DFT results

An O atom (in C12H10Co2O6; bonded to C, and to Zr of the surface; O-C 1.24 Å, O-surface Zr 2.22 Å) of reacted dicobalt hexacarbonyl tert-butylacetylene (rearranged) on bare monoclinic ZrO2(-111) (coverage 0.75 per nm²) was studied in HSE06 ΔSCF on r2SCAN+rVV10 geometries (remark: not checked against measurements; other products may be lower), where its core-level O 1s binding-energy shift (relative to O bonded to C in gaseous CCTBA) equals -2.83 eV.